Calculated properties

1. h-BN (space group P63/mmc), antisite B on the N sublattice next to Si at the B position, using measured cell parameters, net charge +1: r2SCAN Bader partial charge q on one boron atom lying 1.1 Å from the defect center -1.27 e, N Bader charge averaged over 2 atoms located 1.9 Å from the center of the defect -2.23 e, B Bader charge averaged over 2 atoms located 2.3 Å from the center of the defect 1.80 e, B Bader charge averaged over 2 atoms located 2.6 Å from the center of the defect 2.23 e, Bader partial charge q on one nitrogen atom lying 2.6 Å from the defect center -2.31 e, N Bader charge averaged over 2 atoms located 2.8 Å from the center of the defect -2.22 e